Calculated properties

Task: estimate the r²SCAN+rVV10 result for the reaction O-Hf(C5H5)(NMe2)(OH)* + H2O → O-Hf(C5H5)(OH)2* + HNMe2 (co-reactant's ligand exchange; following O-H* + HfCp(NMe2)3 → O-Hf(C5H5)(NMe2)2* + HNMe2 and then O-Hf(C5H5)(NMe2)2* + H2O → O-Hf(C5H5)(NMe2)(OH)* + HNMe2; the grafted Hf is bonded to one O of the surface) on α-cristobalite SiO2(101) with 4.9 single silanols per nm² (1.63 nm² cell).
Answer: lower bound on the imaginary vibrational wavenumber of the transition state 128 cm⁻¹

Task: estimate the rev-vdW-DF2 result for CNCO adsorbed on Co(0001).
Answer: net charge of the adsorbed species by Bader analysis -0.45 e, ΔΦ_ads at an area of 0.85 nm² per adsorbate 0.11 eV and maximum harmonic vibrational wavenumber of the adsorbate 2315 cm⁻¹

Task: estimate the ωB97M-V/SMD//B3LYP-D4 with no outer waters result for the aqueous conversion of [Fe(CN)(H2O)5]²⁺ (octahedral, sextet, ligand bound by 1 C) to [Fe(HCN)(OH)(H2O)4]²⁺ (octahedral, sextet, ligand bound by 1 N, protonated at C) (balanced by liquid water; ligand, in any protonation state: cyanide) (remark: not checked against measurements).
Answer: standard Gibbs free energy change at 25 °C -12.8 kJ/mol

Task: estimate the RPBE//rev-vdW-DF2 result for the reaction Al(CH3CH(CH2)CH3)3(g) + Co(acac)2(g) → CoAl(s) + 3 CH3C(CH2)CH3(g) + 2 CH3CCH(g) + 4 CO(g) + 9/2 H2(g) (acac: acetylacetonate) (remark: this method missed its lab check, putting depositions too far uphill).
Answer: electronic energy of reaction 8.01 eV, ΔG at 200 °C with each gas at 1 bar -1.69 eV, ΔG at 300 °C with each gas at 1 bar -3.40 eV and ΔG at 400 °C with each gas at 1 bar -5.11 eV

Q: What does ωB97M-V//ωB97X-D3(BJ) give for gaseous RuO2Br⁺ (cation of: bromodioxoruthenium) (remark: a ground state's spin is unsure)?
A: The spin multiplicity of the ground state is 3.

Task: estimate the r²SCAN result for fcc Cu Σ27 (1 -4 1)/(-11 -4 5) asymmetric grain boundary (θ = 35.4°) with interstitial O (site ranked 65 of 91 by stability with a machine-learned interatomic potential (1 = most stable), 1.23 solute atoms/nm²) (remark: not checked against measurements).
Answer: segregation energy, E_seg = E(segregated) − E(most stable site in bulk Cu) -0.54 eV

Q: What does r²SCAN+rVV10 give for the reaction MoCl5 → MoCl4* + Cl* at a full inhibitor layer of dichlorodimethylsilane (bound by SiMe2Cl2 → SiC2H6* + 2 Cl*; 2.0 per nm²) on clean tungsten (110) surface (slab cell with a surface area of 1.48 nm²) (remark: an unconfirmed saddle; the inhibitors move aside, over an unknown barrier)?
A: The reacting Mo···Cl separation at the transition state is 2.72 angstrom, the reacting Mo···W separation at the transition state is 2.80 angstrom and the reacting Cl···W separation at the transition state is 2.46 angstrom.

Task: estimate the optB86b-vdW on r²SCAN geometries result for Pd diffusing by the vacancy mechanism in titanium trialuminide (I4/mmm) (on the Al sublattice, in a pair with one Al vacancy) (remark: the same calculation in r2SCAN missed its lab check).
Answer: activation energy of diffusion at a fixed vacancy concentration 0.92 eV

Task: estimate the DD-r²SCAN result for Al on Si's site next to a vacancy of Si in diamond cubic Si (Fd-3m) (net spin 1 μB at charge 0 and 2 μB at charge -1) (remark: the spin is unsure; from an extrapolated curve; such barriers missed their lab check, and real ones can be far lower).
Answer: electron capture barrier Eb (classical, CCD, initial charge state q = 0) 1.45 eV

Task: estimate the ωB97M-V/C-PCM//B3LYP-D4 result for the aqueous cleavage of the Si-N bond of Si(CH3)3-NHSiH3 (a cluster model of SiCN) by water (3 further explicit waters, in pure water, direct path with no adduct) (remark: this method missed its lab check; the change with temperature is unreliable; ωB97M-V's Si-N barriers are far below those from measured etch rates).
Answer: common logarithm of the transition-state theory (TST) rate per bond per second in pure water at 80 °C -8.3 and common logarithm of the transition-state theory (TST) rate per bond per second in pure water at 160 °C -6.0

Task: estimate the r²SCAN + Landauer transport result for Al substituting for Ru at the Σ5 (310)[001] symmetric tilt grain boundary in CsCl-type RuAl (3.55 solute atoms per nm²) (remark: this method missed its lab check on pure metals' clean boundaries; may not be converged).
Answer: excess specific resistance relative to the clean boundary -0.090 fΩ m², RA product 2.30 fΩ m², mean electron reflectance 75.0 % and areal Landauer conductance 0.3262 ×10¹⁵ S/m²

Q: What does transition-state theory on HSE06-D3(BJ)//r²SCAN+rVV10 give for dichlorobis(cyclopentadienyl)hafnium adsorbed on a full inhibitor layer of acetylacetone (enol) (bound by Hacac + NH2* → C5H7O2* + NH3; 3.4 per nm²) on amorphous Si3N4 with 4.3×10¹⁴ cm⁻² NH2 and 4.3×10¹⁴ cm⁻² NH (slab cell with a surface area of 1.16 nm²) (remark: not checked against measurements; one patch of a glass that a learned potential made; the slab has a lower form; with estimated vibrations)?
A: The Arrhenius E_des for intact molecular desorption at 250 °C is 0.70 eV, the log10 of the rate constant for non-dissociative desorption in s⁻¹ at 150 °C is 9.3, the log10 of the rate constant for non-dissociative desorption in s⁻¹ at 250 °C is 10.9 and the log10 of the rate constant for non-dissociative desorption in s⁻¹ at 350 °C is 12.0.

Q: What does r²SCAN with semicore states give for an O atom (bonded to 3 In and 1 Zn at 2.02 to 2.33 Å) in amorphous In-Ga-Zn oxide (In:Ga:Zn = 4:2:3) (defect-free, quenched sample 1) (remark: such values missed their lab check; a learned potential made the glass)?
A: The oxygen-17 quadrupolar coupling C_Q is -1.80 MHz.

Task: estimate the LDA on r²SCAN+rVV10 geometries result for a t-ZrO2 (001) slab in vacuum (P42/nmc, 4 cation layers) (indexed in a 3.6 × 3.6 × 5.2 Å basis, double-sided H2O adsorption, 2 per side per 26 Å² cell) (remark: not checked against measurements; the film left that phase as it relaxed, and what it became depends on the search).
Answer: surface excess energy per unit area relative to the parent crystal and gaseous H2O at 0 K, averaged over both sides -0.684 J/m2 and ΔE vs. bulk m-phase (P21/c) and free H2O at 0 K -221.2 meV per cation

Task: estimate the HSE06 ΔSCF on r²SCAN geometries result for the As-F pair (As_N–F_i) in wurtzite gallium mononitride (charge -1, atom: As with 4 Ga at 2.24 to 2.26 Å, part of the defect) (remark: such values missed their lab check).
Answer: As 3d BE shift referenced to the arsenic-on-gallium defect with charge +2 -5.47 eV

Task: estimate the RPBE on r²SCAN geometries result for glide on (111) with slip vector 1/6[11-2] in gold (Fm-3m) (εzz = −3% (z ∥ plane normal), enthalpy at the corresponding fixed σzz) (remark: not checked against measurements).
Answer: unstable stacking energy, atoms relaxed only perpendicular to the fault plane 128 mJ/m² and generalised stacking fault energy at complete slip, with relaxation restricted to the normal direction 55.9 mJ/m²

Task: estimate the r²SCAN+rVV10//rev-vdW-DF2 result for CH3C(C)CCH2 on the Ru/Si-terminated CsCl-type RuSi(110) surface (remark: the same calculation in rev-vdW-DF2 missed its lab check).
Answer: reaction energy of formation from gaseous CH4 and gaseous H2 5.86 eV

Q: What does HSE06 on r²SCAN geometries give for an O atom (neighbours Zn at 1.89 Å (which has 4 O), Ga at 2.03 Å (5 O), Ga at 2.29 Å (5 O); H at 0.995 Å; 1.0 Å from the defect) at interstitial H (charge 0; as a hydroxyl; nearest metals Ga at 2.1 Å, Ga at 2.4 Å, Zn at 2.4 Å, Ga at 2.6 Å and Ga at 3.3 Å) in amorphous multicomponent oxide with In, Ga and Zn cations in a mole ratio of 1:4:1 (remark: not checked against measurements; a learned potential made the glass; it may ionize in a larger cell; this form is never the stable one in HSE06)?
A: The Fermi contact coupling A_iso of ¹⁷O is -80.0 MHz, the principal value of A(¹⁷O) with the smallest magnitude is -68.0 MHz, the principal ¹⁷O HFCC (middle in magnitude) is -68.0 MHz and the principal value of A(¹⁷O) with the largest magnitude is -106 MHz.

Task: estimate the PBE0-D3(BJ)//ωB97X-D3(BJ) result for the gas-phase dissociative electron attachment e⁻ + IrCp(OH2) → Ir(OH2)⁻ (as loosely held pieces) + Cp (remark: not checked against measurements; a ground state's spin is unsure).
Answer: minimum energy thermochemically required for the reaction at 0 K 1.82 eV

Task: estimate the a collision-limit estimate on CCSD(T)//PBE0-D3(BJ) with Lindemann falloff result for the gas-phase reaction CH3CH(CH3)NCHCHNC(CH2)CH3 → CH3C(CH2)NCHCHNC(CH3)CH3 + H (remark: not checked against measurements).
Answer: upper-limit log10 k (k in s⁻¹) at 300 °C with 100 Pa of N2 as bath gas -13.4

Task: estimate the ωB97M-V/SMD//B3LYP-D4 result for the aqueous cleavage of the Si-O bond of Si(CH3)3-OSi(OH)3 (a cluster model of a silylated oxide or low-k film) by water (helped by ethylenediamine) (3 further explicit waters, etchant at 1 mol/L, associative path) (remark: this method missed its lab check; the change with temperature is unreliable).
Answer: maximum Gibbs energy rise from the reactants or any minimum to a later transition state at 80 °C 100.1 kJ/mol and log10 k (Eyring, per bond, k in s⁻¹, 80 °C, 1 M etchant) -1.9

Task: estimate the r²SCAN+rVV10 result for initially pristine α-MoO3(010) after substitution of 2 F for each of 1.5 O atoms per nm² (A = 1.29 nm² per surface cell) (remark: from a provisional projection; the slab may be too thin).
Answer: back-bond strength as mean ICOHP before modification, Mo–O bonds that stay intact at surface Mo bonding to 1 added F -5.91 eV and mean ICOHP of the intact Mo–O back bonds after modification, for surface Mo bonded to 1 added F -5.74 eV

Q: What does ωB97M-V//ωB97X-D3(BJ) give for gaseous ZrFCl2 (name: dichlorofluorozirconium) (remark: not checked against measurements; a ground state's spin is unsure)?
A: The adiabatic electron affinity is 1.30 eV and the anion vertical electron detachment energy (VEDE) is 1.37 eV.

Q: What does PBE0-D3(BJ)//ωB97X-D3(BJ) give for F atom elimination from AlHF2 upon gas-phase electron capture to leave the AlHF⁻ anion (remark: not checked against measurements)?
A: The minimum energy thermochemically required for the reaction at 0 K is 5.27 eV.